DFT results

At the r2SCAN, harmonic level, V$_{3}$Co$_{2}$PN (Fd$\bar{3}$m, no. 227) shows a min. optical phonon freq. at Γ (DFT-r2SCAN, neg. if imag.) of 167 cm^-1, a frequency of the top phonon branch at Γ at the r2SCAN level, ignoring LO-TO splitting of 605 cm^-1, a minimum r2SCAN phonon frequency at cell-doubling zone-boundary points (negative if imaginary) of 116 cm^-1, a max. imag. phonon freq. (r2SCAN, listed as negative, 0 if none) of 0 cm^-1, a maximum phonon frequency (r2SCAN) of 613 cm^-1 and a mean phonon wavenumber at the r²SCAN level of 305 cm^-1. At the r2SCAN, harmonic level, NbGaAl4 (P6322) shows a min. optical phonon freq. at Γ (DFT-r2SCAN, neg. if imag.) of 99 cm^-1, a frequency of the top phonon branch at Γ at the r2SCAN level, ignoring LO-TO splitting of 357 cm^-1, a minimum r2SCAN phonon frequency at cell-doubling zone-boundary points (negative if imaginary) of 61 cm^-1, a max. imag. phonon freq. (r2SCAN, listed as negative, 0 if none) of 0 cm^-1, a maximum phonon frequency (r2SCAN) of 357 cm^-1 and a mean phonon wavenumber at the r²SCAN level of 207 cm^-1. According to r2SCAN, harmonic, MgAl$_{3}$ON$_{3}$ (Pmn2$_{1}$, no. 31) has a min. optical phonon freq. at Γ (DFT-r2SCAN, neg. if imag.) of 204 cm^-1, a frequency of the top phonon branch at Γ at the r2SCAN level, ignoring LO-TO splitting of 815 cm^-1, a lowest r2SCAN frequency of phonon modes that double the primitive cell (negative if imaginary) of 129 cm^-1, a max. imag. phonon freq. (r2SCAN, listed as negative, 0 if none) of 0 cm^-1, a maximum phonon frequency (r2SCAN) of 935 cm^-1 and a mean phonon wavenumber at the r²SCAN level of 494 cm^-1. According to r2SCAN, harmonic, LiCu$_{2}$Mn$_{5}$Te$_{8}$ (P$\bar{4}$m2, no. 115) has a min. optical phonon freq. at Γ (DFT-r2SCAN, neg. if imag.) of 35 cm^-1, a frequency of the top phonon branch at Γ at the r2SCAN level, ignoring LO-TO splitting of 307 cm^-1, a minimum r2SCAN phonon frequency at cell-doubling zone-boundary points (negative if imaginary) of 17 cm^-1, a max. imag. phonon freq. (r2SCAN, listed as negative, 0 if none) of 0 cm^-1, a maximum phonon frequency (r2SCAN) of 308 cm^-1 and a mean phonon wavenumber at the r²SCAN level of 130 cm^-1. At the r2SCAN, harmonic level, Na$_{2}$LiTaNb$_{2}$O$_{6}$ (P$\bar{6}$m2, no. 187) shows a min. optical phonon freq. at Γ (DFT-r2SCAN, neg. if imag.) of 29 cm^-1, a frequency of the top phonon branch at Γ at the r2SCAN level, ignoring LO-TO splitting of 710 cm^-1, a minimum r2SCAN phonon frequency at cell-doubling zone-boundary points (negative if imaginary) of -19 cm^-1, a max. imag. phonon freq. (r2SCAN, listed as negative, 0 if none) of -19 cm^-1 and a maximum phonon frequency (r2SCAN) of 710 cm^-1. At the r2SCAN, harmonic level, BaMg$_{2}$Si$_{2}$O$_{7}$ (Cmcm, no. 63) shows a min. optical phonon freq. at Γ (DFT-r2SCAN, neg. if imag.) of 65 cm^-1, a frequency of the top phonon branch at Γ at the r2SCAN level, ignoring LO-TO splitting of 1030 cm^-1, a minimum r2SCAN phonon frequency at cell-doubling zone-boundary points (negative if imaginary) of 37 cm^-1, a max. imag. phonon freq. (r2SCAN, listed as negative, 0 if none) of 0 cm^-1, a maximum phonon frequency (r2SCAN) of 1079 cm^-1 and a mean phonon wavenumber at the r²SCAN level of 448 cm^-1. According to r2SCAN, harmonic, layered LiTiO2 (R-3m) has a min. optical phonon freq. at Γ (DFT-r2SCAN, neg. if imag.) of 227 cm^-1, a frequency of the top phonon branch at Γ at the r2SCAN level, ignoring LO-TO splitting of 592 cm^-1, a minimum r2SCAN phonon frequency at cell-doubling zone-boundary points (negative if imaginary) of 88 cm^-1, a max. imag. phonon freq. (r2SCAN, listed as negative, 0 if none) of 0 cm^-1, a maximum phonon frequency (r2SCAN) of 669 cm^-1 and a mean phonon wavenumber at the r²SCAN level of 347 cm^-1. At the r2SCAN+rVV10, harmonic level, CuAuAl$_{2}$Te$_{4}$ (I$\bar{4}$2m, no. 121) (element: Cu) shows a min. optical phonon freq. at Γ (DFT-r2SCAN, neg. if imag.) of 36 cm^-1, a frequency of the top phonon branch at Γ at the r2SCAN level, ignoring LO-TO splitting of 340 cm^-1, a minimum r2SCAN phonon frequency at cell-doubling zone-boundary points (negative if imaginary) of 22 cm^-1, a max. imag. phonon freq. (r2SCAN, listed as negative, 0 if none) of 0 cm^-1, a maximum phonon frequency (r2SCAN) of 354 cm^-1 and a mean phonon wavenumber at the r²SCAN level of 150 cm^-1. According to harmonic phonons (r2SCAN, with PBEsol+U's Born charges), ErMn2H6 (F-43m) (element: Mn) has a min. optical phonon freq. at Γ (DFT-r2SCAN, neg. if imag.) of 124 cm^-1, a frequency of the top phonon branch at Γ at the r2SCAN level, ignoring LO-TO splitting of 1787 cm^-1, a minimum r2SCAN phonon frequency at cell-doubling zone-boundary points (negative if imaginary) of 75 cm^-1, a max. imag. phonon freq. (r2SCAN, listed as negative, 0 if none) of 0 cm^-1, a maximum phonon frequency (r2SCAN) of 1815 cm^-1 and a mean phonon wavenumber at the r²SCAN level of 767 cm^-1. According to r2SCAN, harmonic, Hf$_{4}$N$_{5}$ (I4/m, no. 87) has a min. optical phonon freq. at Γ (DFT-r2SCAN, neg. if imag.) of 75 cm^-1, a frequency of the top phonon branch at Γ at the r2SCAN level, ignoring LO-TO splitting of 602 cm^-1, a minimum r2SCAN phonon frequency at cell-doubling zone-boundary points (negative if imaginary) of 52 cm^-1, a max. imag. phonon freq. (r2SCAN, listed as negative, 0 if none) of 0 cm^-1, a maximum phonon frequency (r2SCAN) of 674 cm^-1 and a mean phonon wavenumber at the r²SCAN level of 342 cm^-1. At the r2SCAN+rVV10, harmonic level, CoSn$_{3}$F$_{3}$ (Im$\bar{3}$, no. 204) (element: Sn) shows a min. optical phonon freq. at Γ (DFT-r2SCAN, neg. if imag.) of 58 cm^-1, a frequency of the top phonon branch at Γ at the r2SCAN level, ignoring LO-TO splitting of 344 cm^-1, a minimum r2SCAN phonon frequency at cell-doubling zone-boundary points (negative if imaginary) of 52 cm^-1, a max. imag. phonon freq. (r2SCAN, listed as negative, 0 if none) of 0 cm^-1, a maximum phonon frequency (r2SCAN) of 347 cm^-1 and a mean phonon wavenumber at the r²SCAN level of 176 cm^-1. At the r2SCAN, harmonic level, ordered Hf$_{0.75}$Zr$_{0.25}$O$_{2}$ (P$\bar{4}$2m, no. 111) shows a min. optical phonon freq. at Γ (DFT-r2SCAN, neg. if imag.) of 65 cm^-1, a frequency of the top phonon branch at Γ at the r2SCAN level, ignoring LO-TO splitting of 729 cm^-1, a minimum r2SCAN phonon frequency at cell-doubling zone-boundary points (negative if imaginary) of 28 cm^-1, a max. imag. phonon freq. (r2SCAN, listed as negative, 0 if none) of 0 cm^-1, a maximum phonon frequency (r2SCAN) of 733 cm^-1 and a mean phonon wavenumber at the r²SCAN level of 360 cm^-1. According to r2SCAN, harmonic, Hf₃Nd₃PbSbO₁₄ (No. 152) (element: Pb) has a min. optical phonon freq. at Γ (DFT-r2SCAN, neg. if imag.) of 30 cm^-1, a frequency of the top phonon branch at Γ at the r2SCAN level, ignoring LO-TO splitting of 776 cm^-1, a minimum r2SCAN phonon frequency at cell-doubling zone-boundary points (negative if imaginary) of 24 cm^-1, a max. imag. phonon freq. (r2SCAN, listed as negative, 0 if none) of 0 cm^-1, a maximum phonon frequency (r2SCAN) of 786 cm^-1 and a mean phonon wavenumber at the r²SCAN level of 318 cm^-1. According to harmonic phonons (r2SCAN, with PBEsol+U's Born charges), Cu$_{6}$Cr$_{3}$RhMo$_{4}$O$_{24}$ (R$\bar{3}$, no. 148) has a min. optical phonon freq. at Γ (DFT-r2SCAN, neg. if imag.) of 94 cm^-1, a frequency of the top phonon branch at Γ at the r2SCAN level, ignoring LO-TO splitting of 764 cm^-1, a minimum r2SCAN phonon frequency at cell-doubling zone-boundary points (negative if imaginary) of 80 cm^-1, a max. imag. phonon freq. (r2SCAN, listed as negative, 0 if none) of 0 cm^-1, a maximum phonon frequency (r2SCAN) of 764 cm^-1 and a mean phonon wavenumber at the r²SCAN level of 380 cm^-1. At the r2SCAN, harmonic level, wurtzite-derived ZnTiN$_{2}$ (element: Zn) shows a min. optical phonon freq. at Γ (DFT-r2SCAN, neg. if imag.) of 124 cm^-1, a frequency of the top phonon branch at Γ at the r2SCAN level, ignoring LO-TO splitting of 770 cm^-1, a minimum r2SCAN phonon frequency at cell-doubling zone-boundary points (negative if imaginary) of 87 cm^-1, a max. imag. phonon freq. (r2SCAN, listed as negative, 0 if none) of 0 cm^-1, a maximum phonon frequency (r2SCAN) of 821 cm^-1 and a mean phonon wavenumber at the r²SCAN level of 389 cm^-1. According to r2SCAN, harmonic, LaZn$_{2}$Al$_{2}$ (I4/mmm, no. 139) has a min. optical phonon freq. at Γ (DFT-r2SCAN, neg. if imag.) of 89 cm^-1, a frequency of the top phonon branch at Γ at the r2SCAN level, ignoring LO-TO splitting of 266 cm^-1, a minimum r2SCAN phonon frequency at cell-doubling zone-boundary points (negative if imaginary) of 83 cm^-1, a max. imag. phonon freq. (r2SCAN, listed as negative, 0 if none) of 0 cm^-1, a maximum phonon frequency (r2SCAN) of 279 cm^-1 and a mean phonon wavenumber at the r²SCAN level of 174 cm^-1. According to r2SCAN, harmonic, NaCaCu2H6 (Fm-3m) has a min. optical phonon freq. at Γ (DFT-r2SCAN, neg. if imag.) of 179 cm^-1, a frequency of the top phonon branch at Γ at the r2SCAN level, ignoring LO-TO splitting of 1425 cm^-1, a minimum r2SCAN phonon frequency at cell-doubling zone-boundary points (negative if imaginary) of 114 cm^-1, a max. imag. phonon freq. (r2SCAN, listed as negative, 0 if none) of 0 cm^-1, a maximum phonon frequency (r2SCAN) of 1425 cm^-1 and a mean phonon wavenumber at the r²SCAN level of 607 cm^-1. According to r2SCAN, harmonic, Tc5Si3 (I4/mcm) has a min. optical phonon freq. at Γ (DFT-r2SCAN, neg. if imag.) of 88 cm^-1, a frequency of the top phonon branch at Γ at the r2SCAN level, ignoring LO-TO splitting of 535 cm^-1, a minimum r2SCAN phonon frequency at cell-doubling zone-boundary points (negative if imaginary) of 71 cm^-1, a max. imag. phonon freq. (r2SCAN, listed as negative, 0 if none) of 0 cm^-1, a maximum phonon frequency (r2SCAN) of 535 cm^-1 and a mean phonon wavenumber at the r²SCAN level of 230 cm^-1. At the r2SCAN, harmonic level, BeGa2O4 (I-42d) shows a min. optical phonon freq. at Γ (DFT-r2SCAN, neg. if imag.) of 131 cm^-1, a frequency of the top phonon branch at Γ at the r2SCAN level, ignoring LO-TO splitting of 762 cm^-1, a minimum r2SCAN phonon frequency at cell-doubling zone-boundary points (negative if imaginary) of 82 cm^-1, a max. imag. phonon freq. (r2SCAN, listed as negative, 0 if none) of 0 cm^-1, a maximum phonon frequency (r2SCAN) of 882 cm^-1 and a mean phonon wavenumber at the r²SCAN level of 455 cm^-1. According to r2SCAN, harmonic, Ca$_{3}$Ni$_{8}$ScO$_{16}$ (Pm, no. 6) has a min. optical phonon freq. at Γ (DFT-r2SCAN, neg. if imag.) of 85 cm^-1, a frequency of the top phonon branch at Γ at the r2SCAN level, ignoring LO-TO splitting of 611 cm^-1, a minimum r2SCAN phonon frequency at cell-doubling zone-boundary points (negative if imaginary) of -89 cm^-1, a max. imag. phonon freq. (r2SCAN, listed as negative, 0 if none) of -164 cm^-1 and a maximum phonon frequency (r2SCAN) of 611 cm^-1.